First-principles data

At the DFT-LDA level, PdAuIn (I4mm) shows an electronic DOS in a window of about ±0.2 eV centered on the Fermi energy of 0.373 states/eV per atom and an average v_F of 10.05 10⁵ m/s.

At the r2SCAN-L level, MgIrNiGa (F-43m) shows an electronic DOS in a window of about ±0.2 eV centered on the Fermi energy of 0.450 states/eV per atom and an average v_F of 4.910 10⁵ m/s.